Computed values

Formula  Space group  System  Theory  Remark  Substitution energy [eV]
monoclinic Zr5NbC6  #12  substitutional Si on the C site (site 2 of 2), 1 in 18  hybrid DFT (HSE06)  -  2.79
rhombohedral ScIn2GaN4  #160  substitutional Mg on the In site (site 2 of 2), 1 in 8  r2SCAN+rVV10  -  -1.03
BeP2  C2/c  Au substituting for P (site 4 of 5), 1 in 32  r2SCAN+D4+SOC  -  1.56
rhombohedral As8Se3  #166  substitutional Cl on the Se site (6-fold site), 1 in 12  rVV10  -  -0.37
orthorhombic Fe2Co5Ge  #55  substitutional Al on the Ge site, 1 in 4  SevenNet-0 (machine-learned potential)  -  -0.64
monoclinic Ba2ZnBi2  #15  substitutional Hg on the Zn site, 1 in 6  r2SCAN+D3(BJ)  -  0.21
cubic Ge3P4  #215  substitutional In on the Ge site, 1 in 24  hybrid DFT (HSE06)  doubtful: it includes the strain energy of another functional's geometry  0.69
tetragonal Ga4GeSb2Te  #121  substitutional Al on the Ga site, 1 in 16  hybrid DFT (HSE06)  doubtful: it includes the strain energy of another functional's geometry  -0.05